Calculated properties

adsorbate-free Co (0001) facet, surface Co atom (bonded to 9 Co, and to 2 C of the adsorbate; 0.2 Å above the adsorbate-free surface's top heavy atom; one of 2 alike) beside intact adsorbed benzotriazole, coverage 1.19 × 10¹⁴ cm⁻² / r2SCAN ΔSCF on r2SCAN+rVV10 geometries (remark: its lab check passed, but had no case like this; its calibration, in a metal, may not carry over; about the mean of a spin-split line) / Co 2p3/2 core-level binding energy (CLBE, Fermi-level reference, aligned to one measured peak) 778.30 eV